At the transition-state theory on HSE06-D3(BJ)//r2SCAN+rVV10 level, the etch step (*O)2(*S)SiF + HF(g) → (*O)2SiF2 + *SH (HF breaking the Si-S back bond; S in place of one of the site's O neighbours) on α-cristobalite SiO2(101) with 4.9 single silanols per nm² (1.63 nm² cell) (remark: r2SCAN+rVV10 missed its lab check on barriers; a higher saddle may lie on the way) shows a log10 of the elementary-step rate per free surface site in s⁻¹ from the gas at p = 1 Torr and T = 250 °C of -7.3, a log10 of the elementary-step rate per free surface site in s⁻¹ from the gas at p = 1 Torr and T = 600 °C of -3.4, a log10 k (k in s⁻¹, reaction from the adsorbed state, 25 °C) of -15.4, a log10 k (k in s⁻¹, reaction from the adsorbed state, 250 °C) of -3.4 and a log10 k (k in s⁻¹, reaction from the adsorbed state, 600 °C) of 3.0. According to transition-state theory on ωB97M-V//r2SCAN+rVV10 with a CCSD(T) cluster correction, the etch step (*Si)(*SiH)SiF2 + H2O(g) → (*Si)SiF2(OH) + *SiH2 (H2O breaking the Si-Si chain bond; once the site has reacted with 1 HF) on Si(110) capped by a monolayer of H, one on each topmost Si (1.25 nm² cell) (remark: r2SCAN+rVV10 missed its lab check on barriers) has a log10 of the gas-surface reaction rate per open site in s⁻¹ at 1 Torr and 25 °C, gas phase as the initial state of -19.8, a log10 of the gas-surface reaction rate per open site in s⁻¹ at 1 Torr and 250 °C, gas phase as the initial state of -10.5, a log10 of the gas-surface reaction rate per open site in s⁻¹ at 1 Torr and 600 °C, gas phase as the initial state of -5.4, a log10 of the surface reaction rate constant in s⁻¹ at 25 °C, from the adsorbed state of -13.3 and a log10 of the surface reaction rate constant in s⁻¹ at 250 °C, from the adsorbed state of -3.0. According to transition-state theory on r2SCAN+rVV10, the reaction Si2H6(g) → Si2H5* + H* (dissociative adsorption) at the two atoms of one dimer (bare Si and bare Si) on clean Si0.5Ge0.5(001)-(2×1) strained to Si (−2.0%) (2.36 nm² cell) (remark: this method missed its lab check on barriers; one random arrangement of the alloy) has a common logarithm of the barrier-crossing frequency per free site, in s⁻¹, from the gas at 1 Torr and 400 °C of 4.0, a common logarithm of the barrier-crossing frequency per free site, in s⁻¹, from the gas at 1 Torr and 600 °C of 3.3, a common logarithm of the barrier-crossing frequency per free site, in s⁻¹, from the gas at 1 Torr and 800 °C of 3.0, a common logarithm of the barrier-crossing frequency per free site, in s⁻¹, from the gas at 1 Torr and 1000 °C of 2.8, a log10 of the surface reaction rate constant in s⁻¹, starting from the adsorbed state, at 400 °C of 10.8 and a log10 of the surface reaction rate constant in s⁻¹, starting from the adsorbed state, at 600 °C of 11.0. According to transition-state theory on HSE06-D3(BJ)//r2SCAN+rVV10, the reaction N-H* + Si2Cl6 → N-SiCl3* + SiHCl3 (first ligand exchange; SiCl3 = trichlorosilyl) on β-Si3N4(0001) with 6.0 NH2 and 6.0 NH per nm² (1.50 nm² cell) (remark: r2SCAN+rVV10 missed its lab check on barriers; a higher saddle may lie on the way) has a common logarithm of the barrier-crossing frequency per free site, in s⁻¹, from the gas at 1 Torr and 200 °C of -1.5, a common logarithm of the barrier-crossing frequency per free site, in s⁻¹, from the gas at 1 Torr and 300 °C of -1.3 and a common logarithm of the barrier-crossing frequency per free site, in s⁻¹, from the gas at 1 Torr and 400 °C of -1.1. At the transition-state theory on RPBE//r2SCAN+rVV10 level, the reaction SiH2Cl2(g) → SiHCl2* + H* (dissociative adsorption; SiHCl2 goes to the C atom and H to the Si atom) at an atom of a step's edge and the lower terrace's nearest (bare C and bare Si) on stepped 4H-SiC(0001) surface with bilayer steps, H-terminated except at the reaction site (2.62 nm² cell) (remark: r2SCAN+rVV10 missed its lab check on barriers; a barrierless path may exist; a lower path may exist) shows a common logarithm of the barrier-crossing frequency per free site, in s⁻¹, from the gas at 1 Torr and 1100 °C of -0.7, a common logarithm of the barrier-crossing frequency per free site, in s⁻¹, from the gas at 1 Torr and 1350 °C of -0.3 and a common logarithm of the barrier-crossing frequency per free site, in s⁻¹, from the gas at 1 Torr and 1600 °C of 0.0.